DFT results

[r2SCAN+rVV10] α-cristobalite SiO2(101) with 4.9 single silanols per nm², after adsorbing 4.9 HF per nm², 1.63 nm² cell (remark: from a provisional projection): mean H-O ICOHP for added H bonded to 1 O = -8.90 eV, ICOBI bond index of the H–O bonds, averaged over added H with O coordination number 1 = 0.71
[r2SCAN+rVV10] HfO2 (amorphous, initially bare) after HCl adsorption to a surface coverage of 7.5 per square nanometer, cell area 1.20 nm² (remark: a rebuilt layer, which a real surface needn't reach; from a provisional projection; one patch of a glass that a learned potential made): mean H-O ICOHP for added H bonded to 1 O = -9.08 eV, ICOBI bond index of the H–O bonds, averaged over added H with O coordination number 1 = 0.75
[r2SCAN+rVV10] wurtzite ZnO(10-10) with 17.9 H/nm² adsorbed on the bare surface, cell area 1.34 nm² (remark: a rebuilt layer, which a real surface needn't reach; from a provisional projection): mean H-O ICOHP for added H bonded to 1 O = -9.37 eV, ICOBI bond index of the H–O bonds, averaged over added H with O coordination number 1 = 0.77
[r2SCAN+rVV10] initially bare amorphous InGaZnO4, after adsorbing 3.4 HBr per nm², 1.16 nm² cell (remark: a rebuilt layer, which a real surface needn't reach; from a provisional projection; one patch of a glass that a learned potential made): mean H-O ICOHP for added H bonded to 1 O = -9.24 eV, ICOBI bond index of the H–O bonds, averaged over added H with O coordination number 1 = 0.77
[r2SCAN+rVV10] initially adsorbate-free monoclinic ZrO2(-111) after uptake of 6.8 HBr per nm², cell area 1.33 nm² (remark: a rebuilt layer, which a real surface needn't reach; from a provisional projection): mean H-O ICOHP for added H bonded to 1 O = -8.55 eV, ICOBI bond index of the H–O bonds, averaged over added H with O coordination number 1 = 0.68
[r2SCAN+rVV10] clean (110) surface of rutile-phase TiO2 following HF adsorption to a coverage of 5.2 molecules/nm², cell area 1.15 nm² (remark: a rebuilt layer, which a real surface needn't reach; from a provisional projection; sensitive to the slab's thickness): mean H-O ICOHP for added H bonded to 1 O = -9.17 eV, ICOBI bond index of the H–O bonds, averaged over added H with O coordination number 1 = 0.76
[r2SCAN+rVV10] (010)-oriented β-Ga2O3 with a hydroxylated surface (5.8 bridging and 5.8 terminal OH per nm²), treated with HCl to an adsorbed density of 1.5 nm⁻², cell area 1.37 nm² (remark: from a provisional projection): mean H-O ICOHP for added H bonded to 1 O = -9.21 eV, ICOBI bond index of the H–O bonds, averaged over added H with O coordination number 1 = 0.76
[r2SCAN+rVV10] initially bare bixbyite Y2O3(111), after adsorbing 4.6 HCl per nm², 1.94 nm² cell (remark: a rebuilt layer, which a real surface needn't reach; from a provisional projection): mean H-O ICOHP for added H bonded to 1 O = -9.20 eV, ICOBI bond index of the H–O bonds, averaged over added H with O coordination number 1 = 0.78
[r2SCAN+rVV10] initially bare α-Al2O3(0001) slab carrying 2.9 adsorbed HF per nm², cell area 1.37 nm² (remark: from a provisional projection): mean H-O ICOHP for added H bonded to 1 O = -9.16 eV, ICOBI bond index of the H–O bonds, averaged over added H with O coordination number 1 = 0.77
[r2SCAN+rVV10] fluorinated bixbyite In2O3(111) slab with 3.4 F_bridge per nm² plus 3.4 adsorbed HF per nm², cell area 1.78 nm² (remark: a rebuilt layer, which a real surface needn't reach; from a provisional projection): mean H-O ICOHP for added H bonded to 1 O = -9.19 eV, ICOBI bond index of the H–O bonds, averaged over added H with O coordination number 1 = 0.76